At the r2SCAN+rVV10 level, In15Se14 [R-3] shows a magnetization M of 0.00 μB per atom.
At the DFT-r2SCAN level, Zr6C5As2 [R-3m] shows a magnetization M of 0.00 μB per atom.
According to DFT-r2SCAN, Ba2IrO3 [Immm] has a magnetization M of 0.00 μB per atom.
At the DFT-r2SCAN level, In17RuWMo2O36 [P1] shows a magnetization M of 0.05 μB per atom.
According to DFT-r2SCAN, Sc2As [P4/nmm] (remark: the magnetic order is undecided) has a magnetization M of 0.11 μB per atom.
At the HSEsol level, ordered In1.5Al0.5F3 [Immm] shows a magnetization M of 0.00 μB per atom.
According to DFT-r2SCAN, Sc4Fe3Co [P4/nmm] has a magnetization M of 0.67 μB per atom.
According to DFT-r2SCAN, PtGaAl [R-3m] has a magnetization M of 0.00 μB per atom.
At the r2SCAN+rVV10 level, Ba6Cd2As2S5 [R-3m] shows a magnetization M of 0.00 μB per atom.
According to r2SCAN+rVV10, GdMg7Hg24SbTe31 [R3m] (remark: the magnetic order is undecided) has a magnetization M of 0.11 μB per atom.
At the r2SCAN+rVV10 level, Ra4GeTe2 [I-42d] shows a magnetization M of 0.00 μB per atom.
According to DFT-r2SCAN, Ni2ZnSn2 [P-3m1] has a magnetization M of 0.00 μB per atom.
At the DFT-r2SCAN level, Tb5Mg24 [I-43m] (remark: 4f moments left out) shows a magnetization M of 0.00 μB per atom.
At the DFT-HSE06 level, SrLaMgHfO5F [P21] shows a magnetization M of 0.00 μB per atom.
At the DFT-r2SCAN level, Na2Cd3GeO6 [C2/m] shows a magnetization M of 0.00 μB per atom.
According to DFT-r2SCAN, YTh5 [P-3m1] (remark: the magnetic order is undecided) has a magnetization M of 0.01 μB per atom.
According to DFT-r2SCAN, SrNiSi [P213] has a magnetization M of 0.00 μB per atom.
According to DFT-r2SCAN, HfTa2N4 [Cmcm] has a magnetization M of 0.00 μB per atom.
At the DFT-r2SCAN level, TiNbWPb [P4/nmm] shows a magnetization M of 0.00 μB per atom.
According to r2SCANh, Mg15BeSn16P32 [P-4] has a magnetization M of 0.00 μB per atom.
At the r2SCAN+rVV10 level, ordered RuTe1.625S0.375 [R3] shows a magnetization M of 0.00 μB per atom.
At the DFT-r2SCAN level, BaSnAs2 [I-42d] shows a magnetization M of 0.00 μB per atom.
At the r2SCAN+rVV10 level, K3TaTe4 [Cmc21] shows a magnetization M of 0.00 μB per atom.
At the r2SCANh level, Na2Zn7Sn2As8 [P-4m2] shows a magnetization M of 0.00 μB per atom.